First-principles data

* Pb$_{2}$KRbO$_{3}$ (#155): r2SCAN crystal density 5.90 g/cc, E$_{compound}$ − E$_{competing}$ phases 27 meV atom⁻¹, E$_{coh}$ per atom 3.63 eV per atom